DFT results

| formula | symmetry | case | functional | result |
|---|---|---|---|---|
| BaO$_{6}$Se$_{2}$Sr | #148 | neutral H$_\text{i}$, cell size N$_{atoms}$ = 30 | DSH | calculated widest gap near the Fermi level 4.060 eV; calculated gap between filled and empty levels 4.060 eV; net spin moment of the cell 1 μB |
| quartz-type germania | - | P$_\text{Ge}$, 1 of 9 replaced | DFT (PBEsol) | substitution energy -0.25 eV |
| BiSb$_{3}$Te$_{6}$ | #6 | - | r2SCAN+D3(BJ) | mean electron mass 0.12 m_e |
| intermetallic LaGa$_{3}$ | #12 | (001) slab, 20.8 Å thick film | DFT (LDA) | density of states within about 0.2 eV of the Fermi level 0.308 states/eV per atom |